DFT results

Formula; Space group; Theory; Result
Sn3La6N2; I4/mmm; DFT-r2SCAN; volume 30.0 Å³ per atom
Rh2CoFe5; I4/mmm; DFT-r2SCAN; "mean Bader basin volume (Fe) 11.0 Å³; mean Bader basin volume (Co) 12.2 Å³; mean Bader basin volume (Rh) 16.2 Å³"
AgYCaTe2Se; Cmcm; r2SCAN+rVV10; "mean Bader charge (Ag) 0.03 e; mean Bader charge (Ca) 1.52 e; mean Bader charge (Y) 1.88 e; mean Bader charge (Te) -1.13 e; mean Bader charge (Se) -1.18 e"
Bi3Au4Sb; Pm-3m; r2SCAN+rVV10; "interband ε2 (3 eV) 6.7; interband ε2 (5 eV) 3.4"
Sc6PtSe5; C2/m; DFT-r2SCAN; "states at the Fermi level per eV per atom of its element (Pt 5d) 0.080; states at the Fermi level per eV per atom of its element (Sc 3d) 0.40; states at the Fermi level per eV per atom of its element (Se 4p) 0.036"
Ag3FeSc4; P4/mmm; DFT-r2SCAN; "mean Bader charge (Sc) 1.48 e; mean Bader charge (Fe) -1.53 e; mean Bader charge (Ag) -1.46 e"
AlAg2Mg3; P4/mmm; DFT-r2SCAN; "permittivity at 633 nm (ε1) -34; permittivity at 633 nm (ε2) 21"
LaV2O9I; Pbcm; DFT-r2SCAN; "electrons per atom (filled shells, I 5p) 2.2; band centre from the valence band top (filled shells, I 5p) -4.86 eV; electrons per atom (filled shells, O 2p) 4.8; band centre from the valence band top (filled shells, O 2p) -2.08 eV"